Simulation summary

formula	symmetry	system	theory	surface energy γ [J/m²]
Co2PdNb4Se12	C2/m	(20-1) surface, ending in Se over Se and Se	r2SCAN+rVV10	0.19
monoclinic ZrCu$_{2}$Sr$_{2}$Se$_{5}$(2 0 -1) slab	#12	terminated by half a plane of ZrSe$_{2}$ over Cu	r²SCAN	0.55
BaMg3Ge2	C2/m	(100) surface, ending in Mg over Ge, Mg and Ba	r²SCAN	0.79
tetragonal Zr$_{3}$Se(0 0 1) slab	#86	terminated by Se (out of ZrSe) over Zr (out of ZrSe) and Zr	r²SCAN	1.52
hexagonal Ba$_{3}$CoC$_{3}$N$_{3}$(10-10) slab	#176	terminated by N over Ba	r²SCAN	0.51
triclinic C$_{12}$H$_{24}$MgO$_{2}$(0 1 0) slab	#2	terminated by H (out of H$_{2}$C) over H (out of 4 H), H, half a plane of C, half a plane of C, 3 H (out of 4 H), H, HC (out of H$_{2}$C) and H$_{2}$C	r2SCAN+rVV10	0.13
orthorhombic zinc metasilicate(1 0 0) slab	#72	terminated by O over Si and 2 O	r²SCAN	0.62
monoclinic Sn$_{3}$Se$_{4}$(2 0 -1) slab	#12	terminated by Se over Sn	r2SCAN+rVV10	0.24
rhombohedral NdNaSe$_{2}$(10-14) slab	#166	terminated by NdNaSe2 over NdNaSe2	r2SCAN+rVV10	0.53
LaCoO3	Pnma	(121) surface, ending in 4 O over O	r²SCAN	1.48
A15 trivanadium silicide(1 0 0) slab	#223	terminated by half a plane of V over V$_{2}$Si	r²SCAN	2.55
Sr2RhF7	P21/c	(102) surface, ending in F over 4 F and SrRh	r²SCAN	0.62
orthorhombic Zn$_{3}$SrBa(0 1 0) slab	#63	terminated by Ba over Zn	r2SCAN+rVV10	0.30
trigonal Ga$_{2}$Mg$_{2}$SeS$_{4}$(0001) slab	#164	terminated by S over Ga	r2SCAN+rVV10	0.13
hexagonal Mo$_{3}$TlSe$_{3}$(11-20) slab	#176	terminated by Se (out of MoSe) over Se, Mo (out of MoSe) and Se	r²SCAN	0.18
rhombohedral Pb$_{8}$InRb$_{5}$(10-11) slab	#166	terminated by half a plane of Rb over Rb and Pb	r²SCAN	0.18